Computed values

[PBEsol] Nb₂MgLi₂O₇ (space group I4/mmm, #139) (remark: doubtful): hole mass (harmonic mean over directions) = 1.998 m_e
[r2SCAN] ZnCd₃Se₄ (space group P4̄3m, #215): volume = 27.1 Å³ per atom